an isolated pair of neutral Ru and Bi atoms, lowest electronic state found, head-on collision, by centre-of-mass energy / scalar-relativistic LDA (remark: not checked against measurements) / minimum internuclear distance at a collision energy of 300 eV: 1.005 Å / minimum internuclear distance at a collision energy of 1000 eV: 0.753 Å / minimum internuclear distance at a collision energy of 3000 eV: 0.553 Å
an isolated pair of neutral Rb and Cd atoms, lowest electronic state found, head-on collision, by centre-of-mass energy / scalar-relativistic CCSD(T) (remark: not checked against measurements) / minimum internuclear distance at a collision energy of 1000 eV: 0.678 Å / minimum internuclear distance at a collision energy of 3000 eV: 0.4773 Å
isolated Mo⁰–Os⁰ atom pair, lowest-lying state found, central collision (b = 0), energy in the centre-of-mass frame / scalar-relativistic MP2 (remark: not checked against measurements) / minimum internuclear distance at a collision energy of 1000 eV: 0.718 Å / minimum internuclear distance at a collision energy of 3000 eV: 0.527 Å
an isolated pair of neutral Sb and Hg atoms, lowest electronic state found, head-on collision, by centre-of-mass energy / scalar-relativistic Hartree-Fock (remark: not checked against measurements) / minimum internuclear distance at a collision energy of 1 eV: 2.538 Å / minimum internuclear distance at a collision energy of 3 eV: 2.213 Å / minimum internuclear distance at a collision energy of 10 eV: 1.877 Å / minimum internuclear distance at a collision energy of 30 eV: 1.588 Å / minimum internuclear distance at a collision energy of 100 eV: 1.294 Å / minimum internuclear distance at a collision energy of 300 eV: 1.038 Å
isolated Ge⁰–Mo⁰ atom pair, lowest-lying state found, central collision (b = 0), energy in the centre-of-mass frame / scalar-relativistic MP2 (remark: not checked against measurements) / minimum internuclear distance at a collision energy of 1 eV: 1.854 Å / minimum internuclear distance at a collision energy of 3 eV: 1.761 Å / minimum internuclear distance at a collision energy of 10 eV: 1.578 Å / minimum internuclear distance at a collision energy of 30 eV: 1.362 Å / minimum internuclear distance at a collision energy of 100 eV: 1.091 Å / minimum internuclear distance at a collision energy of 300 eV: 0.845 Å
isolated Sc⁰–Ta⁰ atom pair, lowest-lying state found, central collision (b = 0), energy in the centre-of-mass frame / scalar-relativistic MP2 (remark: not checked against measurements; lacks spin-orbit coupling, which matters here) / minimum internuclear distance at a collision energy of 100 eV: 1.056 Å
isolated In⁰–Sn⁰ atom pair, lowest-lying state found, central collision (b = 0), energy in the centre-of-mass frame / scalar-relativistic PBE0 (remark: not checked against measurements) / minimum internuclear distance at a collision energy of 1000 eV: 0.724 Å / minimum internuclear distance at a collision energy of 3000 eV: 0.524 Å
isolated Y⁰–Cs⁰ atom pair, lowest-lying state found, central collision (b = 0), energy in the centre-of-mass frame / scalar-relativistic MP2 (remark: not checked against measurements) / minimum internuclear distance at a collision energy of 10 eV: 1.973 Å / minimum internuclear distance at a collision energy of 30 eV: 1.643 Å / minimum internuclear distance at a collision energy of 100 eV: 1.289 Å / minimum internuclear distance at a collision energy of 300 eV: 0.982 Å / minimum internuclear distance at a collision energy of 1000 eV: 0.708 Å / minimum internuclear distance at a collision energy of 3000 eV: 0.503 Å
isolated Ru⁰–Pd⁰ atom pair, lowest-lying state found, central collision (b = 0), energy in the centre-of-mass frame / scalar-relativistic r²SCAN (remark: not checked against measurements) / minimum internuclear distance at a collision energy of 1 eV: 1.837 Å / minimum internuclear distance at a collision energy of 3 eV: 1.755 Å / minimum internuclear distance at a collision energy of 10 eV: 1.591 Å / minimum internuclear distance at a collision energy of 30 eV: 1.388 Å / minimum internuclear distance at a collision energy of 100 eV: 1.138 Å / minimum internuclear distance at a collision energy of 300 eV: 0.915 Å
isolated V⁰–Nb⁰ atom pair, lowest-lying state found, central collision (b = 0), energy in the centre-of-mass frame / scalar-relativistic ωB97M-V (remark: not checked against measurements) / minimum internuclear distance at a collision energy of 1 eV: 1.577 Å / minimum internuclear distance at a collision energy of 3 eV: 1.510 Å / minimum internuclear distance at a collision energy of 10 eV: 1.378 Å / minimum internuclear distance at a collision energy of 30 eV: 1.215 Å / minimum internuclear distance at a collision energy of 100 eV: 0.999 Å / minimum internuclear distance at a collision energy of 300 eV: 0.799 Å
isolated Mn⁰–Cd⁰ atom pair, lowest-lying state found, central collision (b = 0), energy in the centre-of-mass frame / scalar-relativistic LDA (remark: not checked against measurements) / minimum internuclear distance at a collision energy of 1 eV: 2.140 Å / minimum internuclear distance at a collision energy of 3 eV: 1.918 Å / minimum internuclear distance at a collision energy of 10 eV: 1.645 Å / minimum internuclear distance at a collision energy of 30 eV: 1.375 Å / minimum internuclear distance at a collision energy of 100 eV: 1.078 Å / minimum internuclear distance at a collision energy of 300 eV: 0.827 Å
isolated Ru⁰–Cs⁰ atom pair, lowest-lying state found, central collision (b = 0), energy in the centre-of-mass frame / scalar-relativistic PBE0 (remark: not checked against measurements) / minimum internuclear distance at a collision energy of 1000 eV: 0.718 Å / minimum internuclear distance at a collision energy of 3000 eV: 0.518 Å